Calculated properties

Within r²SCAN, a Si vacancy near the interface of SiO2 on Si0.75Ge0.25(110) strained to Si (2.9 Å into the Si0.75Ge0.25 from interface 1) (remark: one site in one model; a metastable level in HSE06; the carrier is trapped on other atoms nearby; the same calculation in HSE06 missed its lab check) is found to have an Et − Ev (-1/-2), Si0.75Ge0.25 of 0.45 eV.